First-principles data

BH<sub>3</sub>* → BH<sub>2</sub>* + H* step on an Rh(111) slab with 2.5 Me-amd per nm² already adsorbed, 1.57 nm² cell, Me-amd: N,N'-dimethylacetamidinate by rev-vdW-DF2 (remark: this method missed its lab check on clean surfaces' barriers) -> energy barrier for the surface reaction from the adsorbed initial state 0.11 eV, transition-state energy relative to the separately adsorbed products 0.25 eV